Fe₁₄CoIn (space group Cmmm, orthorhombic); GGA-PBEsol; DOS near EF (about ±0.4 eV): 0.904 states/eV per atom; electron spin polarization in an energy window around EF: 5.81 %; highest spin moment of any atom: 2.321 μ_B
Fe12Al3Ga (space group Imm2), no spin; r²SCAN; DOS near EF (about ±0.4 eV): 1.939 states/eV per atom
HfZr₂TaSe₈ (space group P2/m, monoclinic); r2SCAN+rVV10; DOS near EF (about ±0.4 eV): 0.281 states/eV per atom
YWO₄ (space group I4₁/a, tetragonal), external pressure of 3 GPa; rMS-RPBEl; DOS near EF (about ±0.4 eV): 0.556 states/eV per atom